First-principles data

We ran PBEsol on CuCdAuSiTe4 [I-4] (temperature: 300) and found that its PBEsol-BTE ratio of four-phonon to total scattering for heat-transporting modes at T = 300 K is 25.7 % and its MFP above which phonons contribute half of κL at 300 K from the Boltzmann transport equation with PBEsol is 57.8 nm. We ran PBEsol on HgCd3Se4 [P-43m] (temperature: 300) and found that its PBEsol-BTE ratio of four-phonon to total scattering for heat-transporting modes at T = 300 K is 43.5 % and its MFP above which phonons contribute half of κL at 300 K from the Boltzmann transport equation with PBEsol is 31.6 nm. When Mg4NiO5 [R-3m] (temperature: 300) is calculated with PBEsol, the PBEsol-BTE ratio of four-phonon to total scattering for heat-transporting modes at T = 300 K is 9.0 % and the MFP above which phonons contribute half of κL at 300 K from the Boltzmann transport equation with PBEsol is 15.5 nm.